First-principles data

MgScCu2 (Fm-3m) (under biaxial strain of +1% in the (111) plane) was studied in SevenNet-l3i5 (machine-learned potential), where its strain energy equals 1.392 meV atom⁻¹ and its average in-plane stress (tensile positive) equals 1.384 GPa.

Within EAM (force field), Ag4Al3 (Immm) (under biaxial strain of +1% in the (001) plane) (remark: doubtful: it relaxed to a cell whose proportions differ from the given one's by over 8%) is found to have a strain energy of 1.534 meV atom⁻¹ and an average in-plane stress (tensile positive) of 1.423 GPa.

tetragonal barium peroxide (+1.5% uniaxial deformation along [110], cell otherwise fixed) was studied in r²SCAN+D4, where its strain energy equals 1.312 meV atom⁻¹ and its longitudinal stress in uniaxial tension (+) or compression (−) equals 2.203 GPa.

Within AM05, SrLa2S2F4 (I4/mmm) (under biaxial strain of +1% in the (001) plane) is found to have a strain energy of 1.356 meV atom⁻¹ and an average in-plane stress (tensile positive) of 1.438 GPa.

lead hafnate (R3m) (-2.25% biaxial strain in (0001), no Poisson relaxation) was studied in DFT (LDA), where its strain energy equals 18.48 meV atom⁻¹ and its average in-plane stress (tensile positive) equals -10.14 GPa.

Within DFT (r2SCAN), palmierite-type strontium orthovanadate (under biaxial strain of -3.6% in the (0001) plane) is found to have a strain energy of 17.44 meV atom⁻¹ and an average in-plane stress (tensile positive) of -5.884 GPa.

Within DFT (PBEsol), NaScPb2O6 (R3) (+0.5% biaxial strain in the (10-10) plane) is found to have a strain energy of 0.356 meV atom⁻¹ and an average in-plane stress (tensile positive) of 0.854 GPa.

wurtzite indium nitride (under biaxial strain of -3% in the (10-10) plane) was studied in PET-OMAD-S (machine-learned potential), where its strain energy equals 18.38 meV atom⁻¹ and its average in-plane stress (tensile positive) equals -6.433 GPa.

Within DFT (r2SCAN), AgGaCl3Br (P1) (+2% uniaxial strain along [100], other dimensions held) is found to have a strain energy of 0.392 meV atom⁻¹ and a longitudinal stress in uniaxial tension (+) or compression (−) of 0.197 GPa.

Within PET-OMat-S (machine-learned potential), chalcopyrite lithium indium telluride (under biaxial strain of +1.6% in the (110) plane) is found to have a strain energy of 2.255 meV atom⁻¹ and an average in-plane stress (tensile positive) of 0.641 GPa.

Within PET-OMat-S (machine-learned potential), triclinic CaGe2O5 (under biaxial strain of +1% in the (100) plane) is found to have a strain energy of 1.915 meV atom⁻¹ and an average in-plane stress (tensile positive) of 2.579 GPa.

Ga2AlAs3 (I-4m2) (+2% biaxial strain in (001), no Poisson relaxation) was studied in GFN1-xTB (tight binding), where its strain energy equals 6.825 meV atom⁻¹ and its average in-plane stress (tensile positive) equals 2.247 GPa.

Al3BN2P2 (P-4m2) (+2.4% biaxial strain in the (001) plane, other dimensions held) was studied in PET-OMat-S+D3(BJ) (machine-learned potential), where its strain energy equals 13.84 meV atom⁻¹ and its average in-plane stress (tensile positive) equals 6.963 GPa.

ScAgSSe (Cm) (under biaxial strain of -1% in the (010) plane) was studied in MACE-MPA-0 (machine-learned potential), where its strain energy equals 1.286 meV atom⁻¹ and its average in-plane stress (tensile positive) equals -0.985 GPa.

Within vdW-DF-cx, Hf2N2S (P-3m1) (+2.25% uniaxial strain along [0001]) is found to have a strain energy of 4.938 meV atom⁻¹ and a longitudinal stress in uniaxial tension (+) or compression (−) of 5.068 GPa.

gamma''-NbNi3 (uniaxial [110] strain of +0.5%) was studied in PET-OMat-S (machine-learned potential), where its strain energy equals 0.227 meV atom⁻¹ and its longitudinal stress in uniaxial tension (+) or compression (−) equals 1.171 GPa.